Computed values

| Formula | Space group | Theory | Result |
|---|---|---|---|
| CuSbSe | Pmn21 | r2SCAN | shortest Cu–Se bond length 2.54 Å; shortest Sb–Se bond length 2.64 Å |
| rhombohedral CoPt2Sn4 | R-3m, no. 166 | r2SCAN | shortest Co–Pt bond length 2.54 Å; shortest Pt–Sn bond length 2.68 Å; shortest Co–Sn bond length 2.73 Å |
| orthorhombic Ga2Ni3Y | Cmmm, no. 65 | r2SCAN | shortest Ni–Ni distance 2.46 Å; shortest Ni–Ga bond length 2.48 Å; shortest Y–Ni bond length 2.85 Å |
| Ca2LaMg2In2 | R-3m | r2SCAN | shortest Mg–In bond length 2.92 Å; shortest Ca–In bond length 3.35 Å; shortest La–Mg bond length 3.48 Å |
| V5W2Mo5 | C2/m | r2SCAN | shortest V–Mo bond length 2.63 Å; shortest V–W bond length 2.65 Å; shortest Mo–Mo distance 2.66 Å |
| hexagonal C2CuSnTi4 | P-6m2, no. 187 | r2SCAN | shortest Ti–C bond length 2.12 Å; shortest Ti–Cu bond length 2.72 Å; shortest Ti–Sn bond length 2.95 Å |
| monoclinic C13H12N4O | P21, no. 4 | r²SCAN+rVV10 | shortest C–H bond length 1.08 Å; shortest C–N bond length 1.29 Å; shortest C–O bond length 1.36 Å; shortest C–C distance 1.39 Å |
| monoclinic Ni2O16P5 | P2/c, no. 13 | r²SCAN+U | shortest P–O bond length 1.49 Å; shortest Ni–O bond length 1.86 Å |